Simulation summary

Si in Fd-3m, Ta on Si's site at the Lomer edge dislocation, Burgers vector 1/2⟨110⟩, line along ⟨110⟩, glide plane (001), core structure: 5/7 ring, one defect per 15.4 Å of line; DFT (r2SCAN) (remark: the crystal between the cell's cores is strongly sheared); nearest-neighbour distance of Ta in the bulk, charge state 0 2.50 Å; Lowdin charge of Ta, bulk defect in charge state 0 0.65 e; Hirshfeld μ(Ta), bulk site, charge state 0 0.65 μB; relaxation volume in the bulk, charge state 0 9.9 Å3